Calculated properties

r2SCAN run on ferroelectric orthorhombic hafnia, H–H defect pair (H(i)–H(i)) finished: metastable transition level above valence band (+2/+1) = 4.42 eV, metastable transition level above valence band (+1/0) = 1.55 eV, metastable transition level above valence band (0/-1) = 4.59 eV, metastable transition level above valence band (-1/-2) = 1.95 eV
HSE06 run on monoclinic zirconium dioxide, Sc–N defect pair (ScZr–NO) (remark: N_O–Sc_Zr(0) is lower with its parts further apart) finished: metastable transition level above valence band (+1/0) = 2.26 eV, metastable transition level below conduction band (+1/0) = 2.94 eV, metastable transition level above valence band (0/-1) = 2.30 eV, metastable transition level below conduction band (0/-1) = 2.91 eV
r2SCAN run on theta-aluminum oxide (space group C2/m, #12), vacancy–F defect pair (VO–FO) finished: metastable transition level above valence band (+3/+2) = 2.30 eV, metastable transition level above valence band (+2/+1) = 1.55 eV